Simulation summary

formula  space group  case  theory  formation energy [eV per atom]  experimental value
BaCaRhGa  R3m  -  r²SCAN+rVV10  -0.48  -
BaFe2IrO6(O2)  No. 2  -  r2SCAN  -1.40  -
AlWO4  C2/m  -  r2SCAN  -2.71  -
Ba(RuxCr1−x)2As2 (x = 0.25)  No. 139  random solid solution  r2SCAN  -0.73  -
NixZn1−xWO4 (x = 0.875)  No. 13  random solid solution  r²SCAN+U  -1.96  -
Na2ZrCl6 (sodium zirconium chloride)  No. 148  -  r²SCAN+rVV10  -2.18  Na2ZrCl6 (P-3m1): formation enthalpy -1835 kJ/mol (298 K)
orthorhombic LaGaO3  Pnma  -  r2SCAN  -2.97  -
Sr6ScCr(BO3)6  No. 148  -  r²SCAN+U  -3.15  -